Within HSE06 ΔSCF on r2SCAN+rVV10 geometries, a C atom (in C9H17HfN2O3; bonded to H, 2 C and Hf) of the adsorbed product of the step O-Hf(C5H5)(NMe2)2* + O3 → O-Hf(NMe2)2(C5H5O3)* (earlier: HfCp(NMe2)3 binds at O-H and loses NMe2 as HNMe2) on (101) surface of α-cristobalite SiO$_2$ with a single-silanol density of 4.9 nm⁻² (at a coverage of 0.61/nm²) (remark: not checked against measurements; the product may have lower forms) is found to have a C 1s core-level shift with respect to C bound to H, 2 C and Hf in gas-phase CpHf(NMe2)3 of -0.91 eV.